First-principles data

Crystal, System, Method, Remark, ¹⁷O Fermi contact term [MHz], "Oxygen-17 anisotropic hyperfine constant b, defined by A∥ = a + 2b [MHz]", ¹⁷O quadrupole coupling constant [MHz], Electric field gradient asymmetry parameter, Spin-up minus spin-down electron count in the atom's Voronoi cell [electrons], l = 0 projected spin population in the atom's PAW sphere [electrons]
monoclinic HfO₂, "Sn-for-Hf substitution (SnHf), charge -1, spin 1/2, about C1 symmetry, nucleus: O with 3 Hf at 2.12 to 2.19 Å and 1 Sn at 2.31 Å, 2.31 Å from the atom with the most spin", HSE06 hybrid DFT, this charge is never the stable one, -105, -12.0, -0.81, 0.37, 0.093, 0.012